Computed values

Task: estimate the DFT (r2SCAN) result for Ca5Ag4 (P21/c, No. 14).
Answer: computed band gap Eg 0.00 eV

Q: What does DFT (r2SCAN) give for Mn2Pd6Cu (Fmmm, No. 69)?
A: The modulus of the copper nuclear quadrupole coupling e²Qq/h is 8.51 MHz and the highest Cu NQR frequency is 4.35 MHz.